Calculated properties

Task: estimate the SOGGA11 result for HfTiNbAu (space group P4mm).
Answer: density of states within about 0.2 eV of the Fermi level 1.084 states/eV per atom and mean Fermi velocity 3.454 10⁵ m/s

Task: estimate the r2SCAN+rVV10 result for YZrF6 (space group #225).
Answer: density of states within about 0.2 eV of the Fermi level 0.962 states/eV per atom

Task: estimate the PBEsol result for AgCu5 (space group #123).
Answer: density of states within about 0.2 eV of the Fermi level 0.301 states/eV per atom, shear modulus (Hill average) 49.69 GPa, Young's modulus (Hill average) 134.8 GPa, elastic constant C11 233.8 GPa, elastic constant C12 93.85 GPa and elastic constant C13 144.3 GPa

Q: What does LDA give for TaAsP (space group P4/nmm)?
A: The density of states within about 0.2 eV of the Fermi level is 0.363 states/eV per atom.

Q: What does HSE06 give for MgMoPd6 (space group #123)?
A: The density of states within about 0.2 eV of the Fermi level is 0.228 states/eV per atom.

Q: What does LDA give for PdPt2Bi2 (space group R-3m)?
A: The density of states within about 0.2 eV of the Fermi level is 0.426 states/eV per atom.

Task: estimate the OFR2 result for V6AlSb (space group #200).
Answer: density of states within about 0.2 eV of the Fermi level 1.605 states/eV per atom

Q: What does PBEsol give for Zr2AuZn (space group #65)?
A: The density of states within about 0.2 eV of the Fermi level is 0.918 states/eV per atom, the mean Fermi velocity is 4.484 10⁵ m/s, the shear modulus (Hill average) is 39.83 GPa, the Young's modulus (Hill average) is 108.0 GPa, the Drude plasma energy (mean over directions) is 5.879 eV and the resistivity times mean free path, ρλ (mean over directions) is 7.939 10⁻¹⁶ Ω m².